Crystal & System & Theory & Al-F Wiberg bond order (forming bond) \\
\hline
second saddle point along the reaction coordinate for Al–N cleavage by HF$_2$⁻ in water (AlN modeled as an Al(OH)$_2$(H$_2$O)-NHAl(OH)$_2$(H$_2$O) cluster) & 3 further explicit waters, etchant at 1 mol/L, a path on which the metal first binds the new group; at this point: Al-F forms & ωB97M-V/SMD//B3LYP-D4 & 0.12 \\